First-principles data

| crystal | space group | case | method | remark | result |
|---|---|---|---|---|---|
| amorphous Ga-Zn oxide (Ga:Zn = 1:5) | - | Zn atom (bonded to 4 O; 3.53 Å from the defect) at interstitial H (charge -1; as H on metal; nearest metals Zn at 1.6 Å, Zn at 2.7 Å, Zn at 2.8 Å, Zn at 3.0 Å and Zn at 3.2 Å) | LAK on r2SCAN geometries | such values missed their lab check; a learned potential made the glass; usually not the lowest form at this charge; includes a lasting rearrangement of the glass | quadrupole coupling C_Q of ⁶⁷Zn 17.6 MHz |
| Mo(C2H4)⁺ formation via neutral loss of CO from Mo(C2H4)(CO)⁺ in the gas phase | - | - | ωB97M-V//ωB97X-D3(BJ) | not checked against measurements; a ground state's spin is unsure | dissociation energy at 0 K 1.09 eV |
| interstitial C at the coincidence interface of B20 CoSi(001) with bcc Ta(110) | - | Γ = 1/1.15 atoms/nm², 6:15 interface supercell, twisted by 1°, Ta lattice strained 2.7% and -3.2% | DFT-r2SCAN | not checked against measurements; an idealized interface, with no sites tried inside the Ta; the host has moments that may be an artifact; the interface was relaxed in a higher electronic state; the conductor would break within itself first | free-surface segregation energy from an interstitial site in bulk CoSi (negative if bound) (solute on the Ta fracture surface) -5.96 eV |
| β2(2×4) GaAs (001) slab with an otherwise bare surface | - | reaction H2(g) + CH3* → H* + CH4(g) (exchange with a surface group; the molecule's H atom bonds to the surface group's C atom, and the rest of the molecule stays on the surface) at a surface Ga atom at the trench's edge, next to an H-covered As atom, in-plane cell area 2.55 nm² | r2SCAN+rVV10 | not checked against measurements | adsorption energy before reaction (negative if bound) -0.09 eV; reaction energy (from the separated reactants to the separated products) -0.27 eV; reaction energy (from the separated reactants to the adsorbed products, before desorption) -0.49 eV; desorption energy of the gaseous product 0.22 eV |
| antipolar o-HfO2 (Pbca) | - | coherent with the (111) plane of the polar phase at -2% biaxial strain, in its own most stable orientation | r2SCAN+rVV10 | not checked against measurements | energy relative to the polar Pca21 film -26.5 meV per formula unit |
| the gas-phase ligand exchange Al(CH3CH(CH3)O)(CH3)2 + AlH3 → AlH(CH3)2 + AlH2(CH3CH(CH3)O) | - | - | collision-limit rate theory on r2SCAN-D4//ωB97X-D3(BJ) | not checked against measurements; no saddle was found, and the real rate may be far lower; the pair may be trapped as a complex | log10 of an upper bound on the rate constant in cm³ molecule⁻¹ s⁻¹ (100 °C, high-pressure limit) -9.5; log10 of an upper bound on the rate constant in cm³ molecule⁻¹ s⁻¹ (200 °C, high-pressure limit) -9.4; log10 of an upper bound on the rate constant in cm³ molecule⁻¹ s⁻¹ (300 °C, high-pressure limit) -9.3; log10 of an upper bound on the rate constant in cm³ molecule⁻¹ s⁻¹ (400 °C, high-pressure limit) -9.3 |
| β-Si3N4(0001) with 6.0 OH/nm² and 6.0 NH/nm² | - | reaction O-H* + MoO2Br2 → O-MoO2Br* + HBr, in-plane cell area 1.50 nm² | r2SCAN+rVV10 | the slab has a lower form | H-Br distance at the transition state (a bond that the reaction forms) 1.62 Å; Mo-O distance at the transition state (a bond that the reaction forms) 1.95 Å; O-H distance at the transition state (a bond that the reaction breaks) 1.32 Å; Mo-Br distance at the transition state (a bond that the reaction breaks) 3.21 Å; lower bound on the transition state's imaginary frequency 541 cm-1; zero-point correction to the transition-state energy (relative to the separated reactants) -0.16 eV |
| Cl-saturated Si(111) (one Cl bonded to each top Si atom) after 6.9 Cl per nm² has been adsorbed | - | 1.15 nm² slab cell | r2SCAN+rVV10 | a rebuilt layer, which a real surface needn't reach; this method missed its lab check on level shifts | highest occupied level of the slab's upper half (relative to vacuum) -6.20 eV; lowest unoccupied level of the slab's upper half (relative to vacuum) -4.92 eV |
| surface reaction NH2N_ads → NHN_ads + H_ads on single-crystal Rh(111) | - | - | harmonic transition-state theory on rev-vdW-DF2 | this method missed its lab check on barriers | log10 of the forward rate constant in s⁻¹ (200 °C) 2.0; log10 of the forward rate constant in s⁻¹ (300 °C) 3.9; log10 of the forward rate constant in s⁻¹ (400 °C) 5.3; log10 of the backward rate constant in s⁻¹ (300 °C, per site at unit coverages) 4.2 |
| gas-phase reaction ZrCl3(OEt) → ZrHCl3 + MeCHO | - | - | r2SCAN-D4//PBE0-D3(BJ) | not checked against measurements; the saddle lies below the separated products | activation enthalpy at 298 K (one step) 212.2 kJ/mol |
| bixbyite-structure In2O3(111) fluorinated to 3.4 F per nm² | - | ligand transfer F* + SiHCl(CH3)2 → H* + SiFCl(CH3)2, which hands H to a top In atom (originally bonded to 3 O and 3 F), 1.78 nm² slab cell | r2SCAN+rVV10 | not checked against measurements | adsorption energy before reaction (negative if bound) -0.53 eV; reaction energy (from the separated reactants to the separated products) 0.19 eV; reaction energy (from the separated reactants to the adsorbed products, before desorption) -0.47 eV; desorption energy of the gaseous product 0.67 eV |
| gas-phase ion-pair formation e⁻ + GaMe2(GeH3) → GaMe2⁺ + GeH3⁻ + e⁻ | - | - | r2SCAN-D4//ωB97X-D3(BJ) | not checked against measurements | thermochemical threshold energy at 0 K 7.20 eV |
| indium zinc oxide (amorphous, 1 In per 2 Zn) | - | O atom (bonded to 1 In and 3 Zn; 3.01 Å from the defect) at an O vacancy (charge 0; the missing O was bonded to 4 In; nearest metals In at 1.7 Å, In at 1.8 Å, In at 2.5 Å, Zn at 2.9 Å and In at 2.9 Å) | LAK on r2SCAN geometries | such values missed their lab check; a learned potential made the glass; includes a lasting rearrangement of the glass | quadrupole coupling C_Q of ¹⁷O -2.68 MHz |
| hydrogen-doped SnO2 (P42/mnm) with [H_O] = 5.7×10²⁰ cm⁻³ (1.04% of that sublattice) | - | periodically repeated neutral dopants, lattice constants fixed at the undoped r2SCAN values, no SOC | LAK on r2SCAN geometries | not checked against measurements | Fermi level above the conduction band edge (undoped host with as many electrons in jellium) 0.862 eV |
| α-cristobalite SiO2(101) with 4.9 single silanols per nm² | - | band of the O-H stretch of OH bonded to Hf and Si (one mode per cell) at the reacting site after the step O-HfCl3* + NH3 → O-HfCl2(NH2)* + HCl (earlier: HfCl4 binds at O-H and loses Cl as HCl), 1.6 nm² cell | rev-vdW-DF2 | such values missed their lab check in r2SCAN+rVV10; the product may have lower forms | harmonic wavenumber 3541 cm-1 |
| cubic AlP | - | cobalt substituting for aluminum, defect charge -1, spin moment 3 μ_B, concentration 1·10²⁰ cm⁻³, neglecting scattering by free electrons and holes | HSE06 (partly with r2SCAN force constants) + T-matrix and Boltzmann transport | the same calculation in r2SCAN missed its lab check on dopants that give free carriers; the defect's scattering is probably a little low; leaves out scattering by the defect's spin or reorientation | mean phonon-defect scattering rate (1 THz) 0.084 ns⁻¹; mean phonon-defect scattering rate (1.5 THz) 0.52 ns⁻¹; mean phonon-defect scattering rate (2 THz) 2.3 ns⁻¹; mean phonon-defect scattering rate (3 THz) 45 ns⁻¹; mean phonon-defect scattering rate (4 THz) 71 ns⁻¹; mean phonon-defect scattering rate (6 THz) 48 ns⁻¹ |
| dissociation of adsorbed cyclo[C(CH)CHCHCHCH] into cyclo[C(C)CHCHCHCH]* and H* on Ru(0001) | - | - | harmonic transition-state theory on rev-vdW-DF2 | this method missed its lab check on barriers | log10 of the forward rate constant in s⁻¹ (200 °C) 10.2; log10 of the forward rate constant in s⁻¹ (300 °C) 10.8; log10 of the forward rate constant in s⁻¹ (400 °C) 11.1; log10 of the backward rate constant in s⁻¹ (300 °C, per site at unit coverages) 7.7 |
| reaction CCCHCHCC* → CHCHCC* + C2* on Si/Ti-terminated C54-TiSi2(131) (axes a < b < c) | - | - | harmonic transition-state theory on RPBE//rev-vdW-DF2 | the saddle has no imaginary mode on a rigid slab; a much lower path may exist; the saddle is mainly another motion than the bond's breaking | log10 of the forward rate constant in s⁻¹ (200 °C) -5.0; log10 of the forward rate constant in s⁻¹ (300 °C) -1.8; log10 of the forward rate constant in s⁻¹ (400 °C) 0.5; log10 of the backward rate constant in s⁻¹ (300 °C, per site at unit coverages) -1.4 |
| a-In-Ga-Zn-O (In:Ga:Zn = 2:1:2) containing an O_i defect | - | at a site where it rests at charge 0 as a peroxide ion, with O bonded to Ga at 1.93 Å, In at 2.32 Å, In at 2.50 Å, and O bonded to Ga at 1.99 Å, Zn at 2.05 Å | DD-PBE0 | a learned potential made the glass; not checked against measurements, and a related check on crystals missed; a single hole may be bound too weakly; one site in one model; includes a lasting rearrangement of the glass | effective correlation energy U -0.87 eV |
| alpha-Al2O3 | #167 | copper substituting for aluminum, ground-state configuration in each charge state | DFT-HSE06 | the supercell may bias an open shell's anisotropy; not checked against measurements | lowest principal value of the elastic dipole (positive if it expands the crystal) (charge -1, Fermi level at the valence band top) 1.9 eV; middle principal value of the elastic dipole (positive if it expands the crystal) (charge -1, Fermi level at the valence band top) 10.3 eV; highest principal value of the elastic dipole (positive if it expands the crystal) (charge -1, Fermi level at the valence band top) 13.7 eV |
| bare Cu(111) | - | reaction Hf(NMe2)4 → Hf(NMe2)3* + NMe2* (Hf(NMe2)4 = tetrakis(dimethylamido)hafnium) at a full inhibitor layer of pyridine (bound by pyridine → C5H4N* + ½ H2; 4.7 per nm²), 1.48 nm² cell, gas at 10 Pa | transition-state theory on optB88-vdW//r2SCAN+rVV10 | not checked against measurements; from a constrained structure, not a true saddle; the inhibitors move aside, over an unknown barrier; with estimated vibrations | log10 of the rate constant of the reaction from the adsorbed state in s⁻¹ (250 °C) -31.5 |
| bare amorphous InGaZnO4 substrate | - | surface Zn atom (bonded to H and 3 O; 1.1 Å below the adsorbate-free surface's top heavy atom) beside intact adsorbed SiH2I2, adsorbate coverage of 0.86 per nm² | HSE06 ΔSCF on r2SCAN+rVV10 geometries | its lab check passed, but had no case like this; one small patch, and a learned potential made the glass; at best metastable, as a reacted form is lower | core-level Zn 2p3/2 binding-energy shift (relative to the substrate's own line) 1.30 eV |
| near-interface H interstitial in the m-HfO2(001)/a-SiO2 stack | - | within amorphous SiO2, 1.5 Å off interface 1, attached to 1 O in charge state q = +1, to 1 Si in charge state q = -1 | HISS | one site in one model; the H stays a proton, with its electrons on the stack's own atoms; the same calculation in HSE06 missed its lab check | effective correlation energy U (charge 0) -2.43 eV |
| oxygen interstitial defect in a-Ga-Zn-O, Ga/Zn = 2/1 | - | site giving a peroxo group in the 0 state, bound through one O to two Ga at 1.85 and 1.97 Å and through the other to Zn at 2.03 Å and Ga at 2.13 Å | DFT-HSE06 | a learned potential made the glass; not checked against measurements, and a related check on crystals missed; a single hole may be bound too weakly; one site in one model | effective correlation energy U -1.82 eV |